Crystal	Symmetry	Method	Result
C₁₃H₁₄N₆O₆	P1̄	r2SCAN+rVV10	carbon 2p occupation number per atom 2.4; carbon 2p band centre (filled states only, valence band top at zero) -5.60 eV; hydrogen 1s occupation number per atom 0.6; hydrogen 1s band centre (filled states only, valence band top at zero) -5.91 eV; oxygen 2p occupation number per atom 4.6; oxygen 2p band centre (filled states only, valence band top at zero) -3.76 eV
CdO₇P₂Yb	P1̄	r2SCAN	ytterbium 5d occupation number per atom 0.8; Yb 5d-band center vs. EF (occupied states) -8.18 eV; ytterbium 4f occupation number per atom 13.7; Yb 4f-band center vs. EF (occupied states) -0.26 eV; cadmium 4d occupation number per atom 10; Cd 4d-band center vs. EF (occupied states) -10.74 eV